First-principles data

At the rev-vdW-DF2//r²SCAN+rVV10 level, the etch step *In + *PH2 + HCl(g) → *In-Cl + PH3(g) (HCl turning PH2 into PH3; once the site has reacted with 2 HCl) on pristine InP(110) surface (lateral cell area of 1.47 nm²) (remark: not checked against measurements; a better way to the gas may need less; the reference surface relaxed to a lower form) shows an energy of the desorbed gaseous product relative to its adsorbed state of 0.06 eV.
At the r²SCAN+rVV10 level, the band of the Zn-S stretch of SH bonded to Zn (2 modes per cell) on zinc-blende ZnS(110), with one H2S for each top Zn, a third of them split into SH and H (1.2 nm² cell) (remark: not checked against measurements) shows an IR intensity per cell from the dynamic dipole normal to the surface of 6.5 km/mol.
At the r²SCAN ΔSCF on r²SCAN+rVV10 geometries level, a Ru atom (bonded to 8 C) of gaseous dicarbonyl(cyclopentadienyl)(ethyl)ruthenium (RuCpEt(CO)2) (isolated molecule) (remark: its lab check passed, but lacked some of these elements; less sure for a transition metal in a compound) shows a core-level Ru 3d5/2 binding-energy shift (relative to Ru bonded to 10 C in gaseous RuCp2) of 1.51 eV, an initial-state part of the Ru 3d5/2 shift (relative to Ru bonded to 10 C in gaseous RuCp2) of 1.57 eV and a final-state (screening) part of the Ru 3d5/2 shift (relative to Ru bonded to 10 C in gaseous RuCp2) of -0.06 eV.
According to HSE06, a W-for-Hf substitution (WHf) in monoclinic hafnium oxide (charge -1, spin 3/2, about C1 symmetry, nucleus: O with 2 Hf at 2.03 to 2.11 Å and 1 W at 2.11 Å, 2.11 Å from the atom with the most spin) has a ¹⁷O HFC principal value Aii (lowest in magnitude) of 0.16 MHz, an oxygen-17 hyperfine interaction tensor eigenvalue with the middle absolute value of 2.05 MHz, a ¹⁷O HFC principal value Aii (greatest in magnitude) of 5.14 MHz and a core-polarization contribution to the ¹⁷O isotropic hyperfine coupling constant of 0.87 MHz.
According to r²SCAN on r²SCAN+rVV10 geometries, one Ne atom in SiO2 glass of ordinary density modelled by the bond-switching method (at the migration bottleneck of one glass model, inside a ring with 7 Si and 7 O members, centred 2.39 Å from the nearest atom before gas insertion, tightest contact 2.49 Å from guest Ne to host O) (remark: the same calculation in r2SCAN+rVV10 missed its lab check on average over such films; the glass is a bond-switching model; the top is approximate, as no saddle converged) has a bottleneck energy of the easiest permeation path through the glass, relative to the permeant in vacuum of 0.21 eV and an overall diffusion barrier along the optimal minimum-energy path (MEP) through the glass, referenced to the lowest-energy site of 0.27 eV.
At the PBE0-D3(BJ)//ωB97X-D3(BJ) level, the gas-phase dissociative electron attachment e⁻ + SbBr2 → SbBr⁻ + Br (remark: not checked against measurements) shows a thermochemical onset at 0 K of 1.18 eV.
At the PBEsol on r²SCAN+rVV10 geometries level, the rutile modification of TiO2 ((110) film strained 25% of the way to the lattice of SnO2, space group Imma, the ideal rutile cell's axes a ≤ b) (remark: this method missed its lab check; its symmetry isn't settled) shows an ε∞ along a of 7.26, a bb component of the electronic dielectric tensor of 7.26 and a cc component of the high-frequency dielectric tensor ε∞ of 8.70.
According to r²SCAN+rVV10 on rev-vdW-DF2 geometries, an ordered monolayer of the phosphonic acid C12H27O3P (R-PO(OH)2 → RPO3H* + ½ H2, R = dodecyl) on bare Ir(111) (5.24 molecules per nm², 1 per cell) (remark: not checked against measurements; a thicker slab probably binds a little more strongly) has an energy of reaction per attached molecule starting from the unfunctionalised substrate and the gas (negative if downhill) of -2.37 eV.